| Compound | Space group | Case | Method | avg. 1NN radial relaxation around the defect (+ outward, − inward) [Å] | Maximum host-atom displacement [Å] |
|---|---|---|---|---|---|
| Sn5Ge6Si5 | P3m1 | V_{Sn}^× defect (next to 3 Ge and 1 Si), 64-site supercell | r²SCAN | -0.315 | 0.332 |